According to ωB97X-D3(BJ), the prereaction complex for Al(CH3)3(g) + Si(O)(OSiH3)3(g) → Al(CH2)(CH3)2(g) + Si(OH)(OSiH3)3(g) (doublet; second reactant: a molecular model of a non-bridging oxygen, which is an Si-O radical; surface modeled: silica) has a C-H distance (bond that the reaction breaks) of 1.09 Å, a C-H Mayer bond order (bond that the reaction breaks) of 0.94, a O-H distance (bond that the reaction forms) of 3.04 Å and a O-H Mayer bond order (bond that the reaction forms) of 0.00.
According to ωB97X-D3(BJ), the reactant-side complex on the gas-phase abstraction pathway from AlH(CH3)2 + H to AlH(CH2)(CH3) + H2 (doublet state) has a C-H distance (bond that the reaction breaks) of 1.10 Å, a C-H Mayer bond order (bond that the reaction breaks) of 0.94, a H-H distance (bond that the reaction forms) of 3.15 Å and a H-H Mayer bond order (bond that the reaction forms) of 0.00.
According to PBE0-D3(BJ), gaseous CH2C(NH2)NH2 has a C-H distance of 1.08 Å, a C-C distance of 1.34 Å, a C-N distance of 1.39 Å and a N-H distance of 1.01 Å.
At the ωB97X-D3(BJ) level, the gas-phase abstraction Al(CH3CH(CH3)O)(CH3)2 + OH → Al(CH3C(CH3)O)(CH3)2 + H2O shows a C-H distance (reacting bond in the first reactant) of 1.11 Å, a C-H Mayer bond order (reacting bond in the first reactant) of 0.92, a Hirshfeld charge on the Al in the first reactant of 0.61 e and a Hirshfeld charge on the C at the reaction site in the first reactant of 0.03 e.
At the PBE0-D3(BJ) level, gaseous CH3F shows a C-H distance of 1.09 Å and a C-F distance of 1.38 Å.
At the ωB97X-D3(BJ) level, the reactant complex of the gas-phase abstraction Ru(acac)2(CO)2 + H → Ru(CH3C(O)CHC(CH2)O)(acac)(CO)2 + H2 (doublet; acac: acetylacetonate) shows a C-H distance (bond that the reaction breaks) of 1.10 Å, a C-H Mayer bond order (bond that the reaction breaks) of 0.96, a H-H distance (bond that the reaction forms) of 3.52 Å and a H-H Mayer bond order (bond that the reaction forms) of 0.00.
According to ωB97X-D3(BJ), gaseous CHFI2⁺ (doublet, rearranged, cation of: fluorodiiodomethane) has a C-H distance of 1.088 Å, a C-F distance of 1.318 Å and a shortest C-I distance of 2.129 Å.
According to ωB97X-D3(BJ), the gas-phase abstraction Pt(CH3)2(cod) + CH3 → Pt(cyclo[CH2CH2CHCHCH2CHCHCH])(CH3)2 + CH4 (cod: 1,5-cyclooctadiene) has a C-H distance (reacting bond in the first reactant) of 1.11 Å, a C-H Mayer bond order (reacting bond in the first reactant) of 0.94, a Hirshfeld charge on the Pt in the first reactant of 0.36 e and a Hirshfeld charge on the C at the reaction site in the first reactant of -0.07 e.
At the ωB97X-D3(BJ) level, the product complex of the gas-phase reaction Ru(C2H5)Cp(CO)2 + Si(O)(OSiH3)3 → Ru(CH3CH)Cp(CO)2 + Si(OH)(OSiH3)3 (doublet; second reactant: a molecular model of a non-bridging oxygen, which is an Si-O radical; surface modeled: silica) shows a C-H distance (bond that the reaction breaks) of 1.93 Å, a C-H Mayer bond order (bond that the reaction breaks) of 0.18, a O-H distance (bond that the reaction forms) of 0.99 Å and a O-H Mayer bond order (bond that the reaction forms) of 0.84.
At the ωB97X-D3(BJ) level, the gas-phase abstraction SiH3N(CH3)2 + H → SiH3N(CH2)(CH3) + H2 shows a C-H distance (reacting bond in the first reactant) of 1.11 Å, a C-H Mayer bond order (reacting bond in the first reactant) of 0.96 and a Hirshfeld charge on the C at the reaction site in the first reactant of -0.06 e.
According to ωB97X-D3(BJ), the gas-phase abstraction Pt(acac)2 + OH → Pt(CH3C(O)CHC(CH2)O)(acac) + H2O (acac: acetylacetonate) has a C-H distance (reacting bond in the first reactant) of 1.10 Å, a C-H Mayer bond order (reacting bond in the first reactant) of 0.96, a Hirshfeld charge on the Pt in the first reactant of 0.34 e and a Hirshfeld charge on the C at the reaction site in the first reactant of -0.11 e.
According to ωB97X-D3(BJ), the transition state of the gas-phase abstraction Co(tmeda)Cl2 + CH3 → Co(CH3N(CH3)CH2CHN(CH3)CH3)Cl2 + CH4 (triplet path; tmeda: tetramethylethylenediamine) (remark: spin-contaminated) has a C-H distance (breaking bond) of 1.31 Å, a C-H Mayer bond order (breaking bond) of 0.51, a C-H distance (forming bond) of 1.41 Å and a C-H Mayer bond order (forming bond) of 0.53.
At the ωB97X-D3(BJ) level, an intermediate of the gas-phase oxidative addition Ir(MeCp) + CH4 → IrH(MeCp)(CH3) (triplet electronic state, with both the bonds the reaction breaks and those it forms) shows a C-H distance (bond that the reaction breaks) of 1.14 Å, a C-H Mayer bond order (bond that the reaction breaks) of 0.84, a Ir-C distance (bond that the reaction forms) of 2.33 Å, a Ir-C Mayer bond order (bond that the reaction forms) of 0.29, a Ir-H distance (bond that the reaction forms) of 1.99 Å and a Ir-H Mayer bond order (bond that the reaction forms) of 0.18.
At the ωB97X-D3(BJ) level, the reactant complex of the gas-phase abstraction Hf(N(CH3)2)4 + H → Hf(CH3NCH2)(N(CH3)2)3 + H2 (doublet state) shows a C-H distance (bond that the reaction breaks) of 1.10 Å, a C-H Mayer bond order (bond that the reaction breaks) of 0.95, a H-H distance (bond that the reaction forms) of 2.60 Å and a H-H Mayer bond order (bond that the reaction forms) of 0.00.
At the ωB97X-D3(BJ) level, the transition state of the gas-phase abstraction Ir(EtCp)(cod) + CH3 → Ir(cyclo[CH2CH2CHCHCH2CHCHCH])(EtCp) + CH4 (doublet path; cod: 1,5-cyclooctadiene) shows a C-H distance (breaking bond) of 1.28 Å, a C-H Mayer bond order (breaking bond) of 0.54, a C-H distance (forming bond) of 1.44 Å and a C-H Mayer bond order (forming bond) of 0.49.
At the PBE0-D3(BJ) level, gaseous SiF3CH3 shows a C-H distance of 1.09 Å, a Si-C distance of 1.83 Å and a Si-F distance of 1.58 Å.
According to ωB97X-D3(BJ), the reactant-side complex on the gas-phase abstraction pathway from Al(CH3)3 + H to Al(CH2)(CH3)2 + H2 (doublet state) has a C-H distance (bond that the reaction breaks) of 1.09 Å, a C-H Mayer bond order (bond that the reaction breaks) of 0.95, a H-H distance (bond that the reaction forms) of 3.02 Å and a H-H Mayer bond order (bond that the reaction forms) of 0.00.
According to ωB97X-D3(BJ), the prereaction complex for CH3C(O)OH(g) + Si(O)(OSiH3)3(g) → CH2C(O)OH(g) + Si(OH)(OSiH3)3(g) (doublet; second reactant: a molecular model of a non-bridging oxygen, which is an Si-O radical; surface modeled: silica) has a C-H distance (bond that the reaction breaks) of 1.10 Å, a C-H Mayer bond order (bond that the reaction breaks) of 0.96, a O-H distance (bond that the reaction forms) of 4.83 Å and a O-H Mayer bond order (bond that the reaction forms) of 0.00.
At the ωB97X-D3(BJ) level, the gas-phase reaction Al(CH3CH(CH3)O)(CH3)2 + Si(O)(OSiH3)3 → Al(CH3CH(CH2)O)(CH3)2 + Si(OH)(OSiH3)3 (second reactant: a molecular model of a non-bridging oxygen, which is an Si-O radical; surface modeled: silica) shows a C-H distance (reacting bond in the first reactant) of 1.10 Å, a C-H Mayer bond order (reacting bond in the first reactant) of 0.97, a Hirshfeld charge on the Al in the first reactant of 0.61 e and a Hirshfeld charge on the C at the reaction site in the first reactant of -0.12 e.
At the ωB97X-D3(BJ) level, the transition state of the gas-phase abstraction Ir(EtCp)(cod) + CH3 → Ir(cyclo[C(CH2CH2)CHCHCHCH])(cod) + CH4 (doublet path; cod: 1,5-cyclooctadiene) shows a C-H distance (breaking bond) of 1.33 Å, a C-H Mayer bond order (breaking bond) of 0.53, a C-H distance (forming bond) of 1.37 Å and a C-H Mayer bond order (forming bond) of 0.54.
According to ωB97X-D3(BJ), gaseous CHF3⁻ (doublet, in loosely held pieces, anion of: trifluoromethane) (remark: the ion is at best metastable) has a C-H distance of 1.200 Å and a shortest C-F distance of 1.369 Å.
At the ωB97X-D3(BJ) level, the transition state of the gas-phase abstraction Ir(MeCp)(chd) + CH3 → Ir(cyclo[CH2CHCHCHCHCH])(MeCp) + CH4 (doublet path; chd: 1,3-cyclohexadiene) shows a C-H distance (breaking bond) of 1.28 Å, a C-H Mayer bond order (breaking bond) of 0.55, a C-H distance (forming bond) of 1.42 Å and a C-H Mayer bond order (forming bond) of 0.49.
At the r2SCAN level, interstitial C paired with interstitial H in copper dialuminide (space group I4/mcm) (theta-phase crystal structure, 96 atomic sites per supercell) shows a C-H distance (in the most stable configuration found) of 2.95 Å.
At the ωB97X-D3(BJ) level, the transition state of the gas-phase abstraction Pt(CH3)2(cod) + H → Pt(CH2)(CH3)(cod) + H2 (doublet path; cod: 1,5-cyclooctadiene) shows a C-H distance (breaking bond) of 1.33 Å, a C-H Mayer bond order (breaking bond) of 0.51, a H-H distance (forming bond) of 0.97 Å and a H-H Mayer bond order (forming bond) of 0.43.